First-principles data

The (100) surface of Na6CdCl8 in Fm-3m was studied in r²SCAN+rVV10, where its electron affinity (semilocal DFT) equals 2.24 eV and its semilocal IP equals 7.06 eV.